Calculations on Ba4AsI5 in C2/m with hybrid DFT (HSE06) yield a calculated band gap E_g of 2.4 eV.

Calculations on Rb4I3BrF4 in Amm2, No. 38 (+0.5% uniaxial strain along [001]) with DFT-PBEsol yield a static k value of 9.

With DFT (r2SCAN), we obtain for ordered Cs0.75Rb0.25Br in Cmmm, No. 65 (+2% uniaxial strain along [001]) a strain energy of 0.583 meV atom⁻¹ and a tension-positive uniaxial stress of 0.201 GPa.

With PET-OMAD-S+D3(BJ) (machine-learned potential), we obtain for Ba5Ta4O15 in P-3m1, No. 164 (+3% biaxial strain in the (0001) plane, other dimensions held) a strain energy of 23.94 meV atom⁻¹ and an avg. in-plane stress (+ = tension) of 8.603 GPa.

Calculations on LiYC in F-43m, No. 216 with DFT-PBEsol yield a C44 of 24.77 GPa, a polycrystalline Poisson's ratio ν (Hill average) of 0.304, a polycrystalline longitudinal sound velocity of 6.143 km/s, a polycrystalline transverse sound velocity of 3.257 km/s and a θ_D^el of 440.5 K.

With DFT (r2SCAN), we obtain for HfV3Pt4 in I4mm a calculated density of 14.95 g/cm3, a mean nearest-neighbour distance of 2.606 Å, a cell length a of 4.612 Å, a length of lattice vector c of 11.61 Å, an average bond length from Hf to its 10 closest atoms of 2.787 Å and an average bond length from V to its 10 closest atoms of 2.754 Å.

With DFT-PBEsol, we obtain for Ba2RuRhSi2 in P-4m2, No. 115 an electronic DOS in a window of about ±0.2 eV centered on the Fermi energy of 0.672 states/eV per atom, an arithmetic mean of the Voigt and Reuss shear moduli of 20.34 GPa, a Young's modulus (Voigt–Reuss–Hill average) of 48.51 GPa, a C11 of 123.9 GPa, a C12 of 44.73 GPa and a C13 of 10.64 GPa.

With DFT-PBEsol, we obtain for MoCuAl4 in P4/mmm, No. 123 a C33 of 158.7 GPa, a C44 of 54.68 GPa, a polarization-averaged intraband plasma energy of 4.438 eV, a bare in-plane plasma frequency ω_p,ab of 4.409 eV, a c-axis Drude plasma frequency of 4.495 eV and a direction-averaged resistivity scaling figure of merit (ρ_0λ) of 14.80 10⁻¹⁶ Ω m².

With DFT-PBEsol, we obtain for CaHg2Cd2S5 in Imm2, No. 44 an orientationally averaged effective hole mass (harmonic average) of 0.830 m₀, an arithmetic mean of the Voigt and Reuss shear moduli of 8.51 GPa, a Young's modulus (Voigt–Reuss–Hill average) of 24.30 GPa, a polycrystalline Poisson's ratio ν (Hill average) of 0.428 and a polycrystalline longitudinal sound velocity of 3.572 km/s.

With MS-B86bl, we obtain for Mn2IrGe in P4/mmm, No. 123 a calculated band gap E_g of 0.0 eV.

With DFT-PBEsol, we obtain for YLu3Al4 in Im-3m, No. 229 a bulk elastic modulus of 71 GPa.

With optB86b-vdW, we obtain for NbAs2 in C2/m, No. 12 (+1.5% biaxial strain in the (001) plane, other dimensions held) a strain energy of 7.942 meV atom⁻¹ and an avg. in-plane stress (+ = tension) of 4.555 GPa.

With DFT (LDA), we obtain for BSe in R-3m (-2% biaxial strain in the (0001) plane) a strain energy of 12.38 meV atom⁻¹ and an avg. in-plane stress (+ = tension) of -6.405 GPa.

Calculations on As4SeS3Br4 in Cm, No. 8 with PET-OMat-S+D3(BJ) (machine-learned potential) (remark: doubtful: the cell and its end members may not have kept one structure) yield a ΔE_mix vs. P21/m AsSeBr and P21/m AsSBr of 1.369 meV atom⁻¹.

With DFT (r2SCAN), we obtain for Rb2Ca2AsSb in P4mm a calculated band gap E_g of 1.9 eV.

Calculations on Fr5HBr4 in I4/m, No. 87 with DFT-PBEsol yield a ΔE_f of -1.5 eV per atom.